a-SiO2 (4.1 OH/nm²), reaction [C11H19O2]* + MoCl5 → Cl* + [C11H19O2]MoCl4* at a full inhibitor layer of 2,2,6,6-tetramethyl-3,5-heptanedione (enol) (bound by Hthd + OH* → C11H19O2* + H2O; 1.4 per nm²), less one molecule per cell,, at a gas pressure of 10 Pa, in a 1.45 nm² simulation cell by transition-state theory on rev-vdW-DF2//r2SCAN+rVV10 (remark: not checked against measurements; from a constrained structure, not a true saddle; one patch of a glass that a learned potential made; the slab has a lower form; with estimated vibrations) => log10 of the rate constant of the reaction from the adsorbed state in s⁻¹ (400 °C) -17.4
β-Si3N4(0001) with 6.0 OH/nm² and 6.0 NH/nm², reaction O-H* + HfCp(OMe)3 → O-Hf(OMe)3* + CpH (HfCp(OMe)3 = (cyclopentadienyl)trimethoxohafnium), at a gas pressure of 10 Pa, in a 1.50 nm² simulation cell by transition-state theory on rev-vdW-DF2//r2SCAN+rVV10 (remark: this method missed its lab check on sticking probabilities; a higher saddle may lie on the way; the slab has a lower form; with estimated vibrations) => log10 of the rate constant of the reaction from the adsorbed state in s⁻¹ (250 °C) 3.6